DFT results

Within transition-state theory on rev-vdW-DF2//r2SCAN+rVV10, the reaction O-H* + SiHCl3 → O-SiCl3* + H2 on a-SiO2 with a surface OH coverage of 4.1 per nm² (1.45 nm² supercell, gas pressure 10 Pa) (remark: this method missed its lab check on sticking probabilities; one patch of a glass that a learned potential made; the slab has a lower form; with estimated vibrations) is found to have a log10 of the rate constant from the adsorbed state in s⁻¹ at 250 °C of -0.9.

Within ωB97M-V//ωB97X-D3(BJ), gaseous HfBr(NMe2)⁻ (anion of: bromo(dimethylamido)hafnium) is found to have a ground-state spin multiplicity (2S + 1) of 2.

Within DFT (PBEsol), wurtzite Ga0.75Sc0.25N with In on 8.33% of the cation sites (stress-free, one quasi-random Ga32Sc12In4N48 cell, single domain) (remark: the same calculation in r2SCAN+rVV10 missed its lab check) is found to have a piezoelectric charge constant d33 of 9.7 pm/V, a piezoelectric charge constant d31 of -4.0 pm/V, a piezoelectric charge constant d15 of -3.9 pm/V and a substrate-clamped piezoelectric response d33,f along c of 6.04 pm/V.

Within ωB97M-V/SMD//B3LYP-D4 with 12 explicit outer waters, the aqueous equilibrium [MoO4]²⁻ + C2H6O2 ⇌ [MoO3(C2H4O2)(H2O)]²⁻ (ligand, in any protonation state: ethylene glycol) (remark: not checked against measurements, and ωB97M-V/SMD's mean absolute error on binding constants is 1.8 log units) is found to have a base-10 logarithm of the equilibrium constant at 25 °C of -5.3 and a Δ_rG° at 25 °C of 30.2 kJ mol⁻¹.

The reaction Ru(tmm)(CO)3 → Ru(tmm)(CO)2* + CO* (Ru(tmm)(CO)3 = tricarbonyl(trimethylenemethane)ruthenium) at a full inhibitor layer of ethanol (bound by EtOH → C2H5O* + ½ H2; 4.2 per nm²), less one molecule per cell, on clean Pt(111) (1.67 nm² supercell, gas pressure 10 Pa) was studied in transition-state theory on r2SCAN+rVV10 (remark: not checked against measurements; from a constrained structure, not a true saddle; the top may be a constrained point on the way into the layer; with estimated vibrations), where its log10 of the attempt frequency for reaction from the adsorbed state in s⁻¹ at 250 °C equals 12.1 and its log10 of the rate constant from the adsorbed state in s⁻¹ at 250 °C equals 4.1.

Within binary-encounter-Bethe (BEB) theory on Hartree-Fock orbitals with an ωB97M-V threshold, gaseous OtBu (name: tert-butoxyl radical) is found to have a peak electron-impact total ionization cross section (TICS) of 11.4 Å².

the gas-phase dissociation 1-C4F8 → CF3CF2CFCF + F (parent molecule: octafluoro-1-butene) was studied in ωB97M-V//ωB97X-D3(BJ) (remark: not checked against measurements), where its D_0 equals 5.49 eV.

An O atom (bonded to 2 In, 1 Ga and 1 Zn; 3.62 Å from the defect) at interstitial H (charge -1; as a hydroxyl; nearest metals Ga at 2.4 Å, Ga at 2.5 Å, In at 2.6 Å, Zn at 3.0 Å and In at 3.1 Å) in amorphous In-Ga-Zn oxide (In:Ga:Zn = 5:1:3) was studied in r2SCAN meta-GGA (remark: not checked against measurements; a learned potential made the glass; it may ionize in a larger cell; metals trap two of the electrons, and in HSE06 such forms are almost never as stable as charge +1; includes a lasting rearrangement of the glass; without the cell's charged background, about 0.2 eV higher per unit of positive charge; with the core hole its sign may differ), where its initial-state O 1s binding energy relative to the average for oxygen in the defect-free film equals 0.15 eV and its initial-state O 1s core-level shift (CLS) from the same atom's binding energy in the pristine structure equals 0.18 eV.